We ran r2SCAN+rVV10 on C24H30Ho2O18P6 [P-1] and found that its elastic constant C11 is 29.5 GPa, its elastic constant C12 is 13.1 GPa, its elastic constant C13 is 9.1 GPa, its elastic constant C22 is 31.3 GPa, its elastic constant C23 is 13.8 GPa and its elastic constant C33 is 48.9 GPa.
We ran r2SCAN+rVV10 on α-C2H2O4 and found that its elastic constant C11 is 40.7 GPa, its elastic constant C12 is 19.0 GPa, its elastic constant C13 is 16.3 GPa, its elastic constant C22 is 49.1 GPa, its elastic constant C23 is 9.6 GPa and its elastic constant C33 is 35.8 GPa.
When SmZrF7 [P21] is calculated with DFT (r2SCAN), the elastic constant C11 is 92.2 GPa, the elastic constant C12 is 56.0 GPa, the elastic constant C13 is 24.6 GPa, the elastic constant C22 is 65.6 GPa, the elastic constant C23 is 16.8 GPa and the elastic constant C33 is 132 GPa.
We ran r2SCAN+rVV10 on LiHSO4 [P21/c] and found that its elastic constant C46 is -8.3 GPa.
We ran r2SCAN+U+rVV10 on FeTe3O7Cl [P21/c] and found that its elastic constant C46 is 0.5 GPa.
When BaAs2 [Pc] is calculated with r2SCAN+rVV10, the elastic constant C11 is 69.9 GPa, the elastic constant C12 is 24.2 GPa, the elastic constant C13 is 26.9 GPa, the elastic constant C22 is 59.5 GPa, the elastic constant C23 is 22.0 GPa and the elastic constant C33 is 69.6 GPa.
We ran r2SCAN+U on MgMnV4O12 [C2] and found that its elastic constant C11 is 74.1 GPa, its elastic constant C12 is 28.4 GPa, its elastic constant C13 is 49.3 GPa, its elastic constant C22 is 48.6 GPa, its elastic constant C23 is 34.1 GPa and its elastic constant C33 is 101 GPa.
When CaNbWO6 [Pc] is calculated with r2SCAN+U, the elastic constant C46 is -5.2 GPa.
We ran DFT (r2SCAN) on MgGaAlO4 [P4122] and found that its elastic constant C11 is 384 GPa, its elastic constant C12 is 84.1 GPa, its elastic constant C13 is 153 GPa, its elastic constant C33 is 303 GPa, its elastic constant C44 is 151 GPa and its elastic constant C66 is 81.4 GPa.
We ran DFT (r2SCAN) on Ti2Ni2Ir2GaAl [P-4m2] and found that its elastic constant C11 is 270 GPa, its elastic constant C12 is 176 GPa, its elastic constant C13 is 186 GPa, its elastic constant C33 is 291 GPa, its elastic constant C44 is 106 GPa and its elastic constant C66 is 146 GPa.
When Ta4FeRh [P4/mcc] is calculated with DFT (r2SCAN), the elastic constant C11 is 309 GPa, the elastic constant C12 is 186 GPa, the elastic constant C13 is 159 GPa, the elastic constant C33 is 387 GPa, the elastic constant C44 is 62.2 GPa and the elastic constant C66 is 54.6 GPa.
When Ni7AsP2 [I4/mmm] is calculated with DFT (r2SCAN) (remark: elastically unstable), the elastic constant C11 is 308 GPa, the elastic constant C12 is 136 GPa, the elastic constant C13 is 161 GPa, the elastic constant C33 is 272 GPa, the elastic constant C44 is 93.1 GPa and the elastic constant C66 is -6.9 GPa.
We ran DFT (r2SCAN) on SrMg2IrGa [P4/mmm] and found that its elastic constant C11 is 160 GPa, its elastic constant C12 is 2.5 GPa, its elastic constant C13 is 8.2 GPa, its elastic constant C33 is 224 GPa, its elastic constant C44 is 9.0 GPa and its elastic constant C66 is 5.5 GPa.
We ran DFT (r2SCAN) on MgNi3P2 [C2/m] and found that its elastic constant C44 is 64.8 GPa, its elastic constant C55 is 80.6 GPa, its elastic constant C66 is 59.4 GPa, its elastic constant C15 is 5.0 GPa, its elastic constant C25 is -0.7 GPa and its elastic constant C35 is -2.3 GPa.
When ScZrPt2Sn2 [R3m] is calculated with DFT (r2SCAN), the elastic constant C11 is 202 GPa, the elastic constant C12 is 98.3 GPa, the elastic constant C13 is 93.8 GPa, the elastic constant C33 is 204 GPa, the elastic constant C44 is 50.7 GPa and the elastic constant C14 is -1.3 GPa.
We ran r2SCAN+U on Sr2VO(AsO4)2 [Cc] and found that its elastic constant C11 is 190 GPa, its elastic constant C12 is 56.8 GPa, its elastic constant C13 is 72.1 GPa, its elastic constant C22 is 195 GPa, its elastic constant C23 is 60.2 GPa and its elastic constant C33 is 113 GPa.